{"formula": "Na2Ba2B10O17(OH)2", "sg": "C2", "case": "(10-1) surface, ending in OH (out of BOH) over O, BaBO2, B, B (out of BOH) and BO2, from the bulk band edges", "xc": "DFT (r2SCAN)", "CBM depth below vacuum [eV]": 1.01}
{"formula": "(010)-oriented Zn3TeS2 surface", "sg": "Cc, No. 9", "case": "ZnTeS-terminated, with Zn beneath, from the bulk band edges", "xc": "hybrid DFT (HSE06)", "CBM depth below vacuum [eV]": 3.55}